DFT results

r2SCAN+rVV10 run on Sn3O2F2 (Pbcn) finished: formation enthalpy = -1.85 eV/atom
r2SCAN run on V₂Mo₄N₇ (P6₃/mcm) finished: formation enthalpy = -0.78 eV/atom
r2SCAN0 run on Ca₇AgMg₁₆F₄₈ (C2/m) finished: formation enthalpy = -3.90 eV/atom
r2SCAN+U run on La₁₆Ni₇VO₂₄F₁₆ (P1) finished: formation enthalpy = -3.39 eV/atom
r2SCAN+rVV10 run on CsLiCu₂S₄ (I-42m) finished: formation enthalpy = -0.66 eV/atom
r2SCAN run on NiCr₃Ru₄(BO₃)₈ (P1) finished: formation enthalpy = -2.06 eV/atom
r2SCAN+rVV10 run on Ca₂MgSn₂S₅ (R-3m) finished: formation enthalpy = -1.45 eV/atom
HSE06 run on chalcopyrite ZnSiAs2 (I-42d) finished: formation enthalpy = -0.27 eV/atom [experimental value: formation enthalpy = -92.9 kJ/mol]
r2SCAN run on SiTe₂ (I-42d) finished: formation enthalpy = -0.07 eV/atom
HSE06+D3 run on BaBeTe₂ (I-42d) finished: formation enthalpy = -1.16 eV/atom
HSE06 run on Ag₅In₅Sn₂(SO₄)₁₂ (P2/m) finished: formation enthalpy = -1.34 eV/atom
r2SCAN run on ScV₇O₁₉ (R-3) finished: formation enthalpy = -2.57 eV/atom
r2SCAN run on Hf₂S₃ (Fddd) finished: formation enthalpy = -1.76 eV/atom
r2SCAN+U run on α-Mn₂V₂O₇ finished: formation enthalpy = -2.33 eV/atom
r2SCAN run on PtInSn (P4/nmm) finished: formation enthalpy = -0.54 eV/atom
PBEsol run on Ni₄Cu₁₄Be₁₆TlBi (P4mm) finished: formation enthalpy = -0.16 eV/atom